Within PBEsol, tetragonal HfNbRuZn (I4/mmm, tetragonal) (sheared by +3.38% between the [001] and [110] axes) is found to have a lowest Γ-point phonon frequency excluding acoustic modes (imaginary reported as negative) of 96.05 1/cm.
rhombohedral Pb$_{4}$SnS$_{4}$Se (R-3m, rhombohedral) (biaxial ε$_{∥}$ = +2%, (0001) plane) was studied in PET-MAD-S 1.6 (machine-learned potential), where its lowest Γ-point phonon frequency excluding acoustic modes (imaginary reported as negative) equals -44.81 1/cm.
Within PBEsol, trigonal Li$_{2}$CrO$_{2}$ (P-3m1, trigonal) (remark: not the ground state) is found to have a lowest Γ-point phonon frequency excluding acoustic modes (imaginary reported as negative) of -104.5 1/cm.
MgGeP2O8 (C2/m) (+2% uniaxial strain along [001], other dimensions held) was studied in PBEsol, where its lowest Γ-point phonon frequency excluding acoustic modes (imaginary reported as negative) equals 128.3 1/cm, its average electronic part of the relative permittivity equals 3.099 and its orientationally averaged refractive index in the long-wavelength limit equals 1.760.
monoclinic Ir$_{2}$Cu$_{5}$ (C2/m, monoclinic) was studied in r2SCAN, where its lowest Γ-point phonon frequency excluding acoustic modes (imaginary reported as negative) equals 98.33 1/cm.
Within r2SCAN, BaTiN2 (No. 122) (at a pressure of 20 GPa) is found to have a lowest Γ-point phonon frequency excluding acoustic modes (imaginary reported as negative) of 87.95 1/cm, an average electronic part of the relative permittivity of 7.436, an orientationally averaged refractive index in the long-wavelength limit of 2.727 and an optical anisotropy Δn (n$_{e}$ − n$_{o}$) of -0.253.
Within PET-OMat-S (machine-learned potential), tetragonal GdCuMnGe$_{2}$ (I-4m2, tetragonal) is found to have a lowest Γ-point phonon frequency excluding acoustic modes (imaginary reported as negative) of 88.67 1/cm.
hexagonal LiO (P-62m, hexagonal) (uniaxially strained by +1% along [1-100]) was studied in PBEsol, where its lowest Γ-point phonon frequency excluding acoustic modes (imaginary reported as negative) equals 107.6 1/cm, its orientation-averaged phonon thermal conductivity at room temperature equals 6.548 W/(m·K), its phonon thermal conductivity perpendicular to the c-axis at room temperature equals 5.780 W/(m·K), its κ$_{L}$,c(300 K) equals 8.084 W/(m·K) and its direction-averaged lattice contribution to the thermal conductivity at room temperature with every element isotopically pure equals 6.572 W/(m·K).
Within r2SCAN, MgZn5Te6 (P3m1) is found to have a lowest Γ-point phonon frequency excluding acoustic modes (imaginary reported as negative) of 24.12 1/cm, an average electronic part of the relative permittivity of 7.258 and an orientationally averaged refractive index in the long-wavelength limit of 2.694.
Within PBEsol, cubic MgTiCuZn (F-43m, cubic) (at 5 gigapascals) is found to have a lowest Γ-point phonon frequency excluding acoustic modes (imaginary reported as negative) of 141.1 1/cm.
Within PET-OMat-S (machine-learned potential), orthorhombic LaYCo (Immm, orthorhombic) (uniaxially strained by +0.8% along [100]) is found to have a lowest Γ-point phonon frequency excluding acoustic modes (imaginary reported as negative) of 38.41 1/cm.
stannite Ag2GeS4Zn was studied in rev-vdW-DF2 (remark: doubtful: the pseudopotential, basis or grid may have caused an error), where its lowest Γ-point phonon frequency excluding acoustic modes (imaginary reported as negative) equals -54.77 1/cm.